{"formula": "antipolar orthorhombic Pbca Hf0.5Zr0.5O2", "case": "clamped to the polar phase's (001) plane at -2% biaxial strain, in its own lowest orientation, one quasi-random Hf16Zr16O64 cell", "xc": "r2SCAN", "remark": "not checked against measurements", "film energy relative to the polar orthorhombic phase (Pca2_1) film [meV per formula unit]": -41.4}
{"formula": "SiO2 on Si0.5Ge0.5(001) coherently strained to Si", "case": "Si dangling bond (backed by two Si and one Ge, a centre of the Pb family) near the interface, 0.9 Å into the Si0.5Ge0.5 from interface 1, total charge +1, reaction: Si-H + H on an anion → bare Si + H2", "xc": "HSE06 + transition-state theory with a kT/h prefactor", "remark": "one path at one site in one model; the reactants have a lower arrangement; this method missed its lab check", "common logarithm of the forward rate coefficient in s⁻¹, with zero-point correction, at 125 °C": 6.6, "common logarithm of the forward rate coefficient in s⁻¹, with zero-point correction, at 400 °C": 9.4}
{"formula": "one Ti atom on free-standing graphene with a single C vacancy, at 2% biaxial tension", "xc": "HSE06+rVV10 on r2SCAN+rVV10 geometries", "remark": "not checked against measurements; leaving the opening costs more", "penetration barrier through the sheet from the landing site [eV]": 3.49}
{"formula": "conversion of adsorbed C2H5 and adsorbed oxygen into adsorbed C2H4 and adsorbed OH on Co(0001)", "xc": "rev-vdW-DF2", "remark": "this method missed its lab check", "ΔE‡ from the separately adsorbed reactants [eV]": 0.93}
{"formula": "amorphous InGaO_x (In/Ga = 3/1)", "case": "54 In atoms, defect-free, quenched sample 1", "xc": "LAK on r2SCAN geometries", "remark": "such values missed their lab check, which had only other elements; a learned potential made the glass", "mean absolute ¹¹⁵In quadrupolar coupling constant C_Q over all sites [MHz]": 196, "average absolute nuclear quadrupole coupling constant (C_Q) of ¹¹⁵In for the 20 sites with 5-fold oxygen coordination [MHz]": 187, "average absolute nuclear quadrupole coupling constant (C_Q) of ¹¹⁵In for the 31 sites with 6-fold oxygen coordination [MHz]": 202}
{"formula": "amorphous InGaZnO4 (cooled at 270 K/ps)", "case": "O atom (bonded to 2 In, 1 Ga and 1 Zn; 3.69 Å from the defect) at an O vacancy holding one H (charge +1; as H on metal; the missing O was bonded to 1 Ga and 3 Zn; nearest metals Ga at 1.8 Å, Zn at 2.1 Å, Zn at 2.3 Å, Zn at 2.8 Å and Zn at 2.9 Å)", "xc": "r2SCAN", "remark": "such values missed their lab check; a learned potential made the glass", "C_Q(¹⁷O) [MHz]": 3.20, "asymmetry ηQ of the quadrupole coupling tensor": 0.73}
{"formula": "hexafluorobutadiene adsorbed on a free monolayer of MoS2, with one top S in 16 missing", "case": "coverage 0.72 per nm², intact", "xc": "ωB97M-V//r2SCAN+rVV10", "remark": "not checked against measurements", "adsorption energy E_ads (negative = exothermic) [eV]": -0.53}
{"formula": "isolated Cr⁰–Sn⁰ atom pair", "case": "lowest electronic state found, the interaction energy over the bare nuclei's repulsion", "xc": "scalar-relativistic r2SCAN", "remark": "not checked against measurements", "interatomic screening function at 1.3 Å separation": 0.00350, "interatomic screening function at 1.4 Å separation": 0.00245, "interatomic screening function at 1.5 Å separation": 0.00168, "interatomic screening function at 1.6 Å separation": 0.00114, "interatomic screening function at 1.8 Å separation": 0.000469, "interatomic screening function at 2 Å separation": 0.000121}
{"formula": "amorphous Ga2O3 after uptake of one water molecule (molecular, or dissociative to give two OH)", "case": "at a site beside a void where it rests at charge 0 as two hydroxyls, with O bonded to Ga at 1.89 Å, Ga at 1.92 Å, and O bonded to Ga at 1.93 Å, Ga at 2.14 Å", "xc": "HSE06", "remark": "a learned potential made the glass; not checked against measurements, and a related check on crystals missed; one site in one model", "relative energy of the two-OH form (intact molecule taken as zero) [eV]": -0.94}
{"formula": "the gas-phase ligand exchange CuCl + Si2H6 → CuH + SiH3SiH2Cl", "xc": "CCSD(T)//ωB97X-D3(BJ)", "remark": "not checked against measurements; the saddle lies below the separated products; its basis overbinds saddles with such heavy atoms, so the barrier is probably too low", "singlet TS enthalpy relative to isolated reactants (T = 298 K) [kJ mol⁻¹]": -4.9}
{"formula": "the gas-phase dissociative ionization e⁻ + Ga(NH2)3 → Ga(NH2)2 + NH2⁺ + 2 e⁻", "xc": "B2GP-PLYP-D3(BJ)//ωB97X-D3(BJ)", "remark": "not checked against measurements", "thermochemical threshold at 0 K [eV]": 14.89}
{"formula": "amorphous InGaZnO_x (In/Ga/Zn molar ratio 10/1/1)", "case": "Zn atom (bonded to 5 O at 1.94 to 2.32 Å), defect-free, quenched sample 1", "xc": "r2SCAN", "remark": "such values missed their lab check; a learned potential made the glass", "zinc-67 quadrupolar coupling C_Q [MHz]": -17.1, "asymmetry ηQ of the quadrupole coupling tensor": 0.34}